{"formula": "low-density amorphous InGaZnO4 (5.24 g/cm³)", "case": "In atom (bonded to 5 O and 1 H; to 5 O without the defect; 1.94 Å from the defect) at an O vacancy holding one H (charge +1; as H on metal; the missing O was bonded to 2 In and 1 Zn; nearest metals In at 2.0 Å, In at 2.1 Å, Zn at 2.2 Å, Zn at 3.1 Å and Ga at 3.2 Å)", "xc": "DFT-r2SCAN", "remark": "such values missed their lab check, which had only other elements; a learned potential made the glass", "¹¹⁵In quadrupolar coupling constant C_Q [MHz]": -151, "ηQ": 0.69}
{"formula": "α-cristobalite SiO2(101) with 4.9 single silanols per nm²", "case": "band of the O-H stretch of hydrogen-bonded OH bonded to Si (the 3rd highest in wavenumber of 3 such; one mode per cell) at the reacting site after the step O-H* + Si(nPr)(OMe)3 → O-Si(nPr)(OMe)2* + MeOH, 1.6 nm² cell", "xc": "DFT-PBEsol", "remark": "such values missed their lab check in r2SCAN+rVV10; the product may have lower forms", "harmonic wavenumber [cm-1]": 3063}